Computed values

According to DFT-r2SCAN, the (H(i)–B(Be)) defect complex in wurtzite BeO (charge -4, C1 symmetry, local vibrational mode: the highest of 2, mainly a stretch of B-H) (remark: the structure may be metastable in r2SCAN) has a harm. freq. of 2886 cm⁻¹, a harmonic LVM frequency ω after D-for-H substitution at the defect of 2117 cm⁻¹ and a harmonic LVM frequency for ¹⁰B instead of ¹¹B at the defect B site of 2896 cm⁻¹.